Computed values

We ran r2SCAN on Cl diffusion along the Σ = 5 symmetrical [001] tilt boundary on the (310) plane in body-centred cubic Mo (remark: this method missed its lab check) and found that its E$_{seg}$ relative to the most stable bulk Mo site (negative = bound) is -1.80 eV.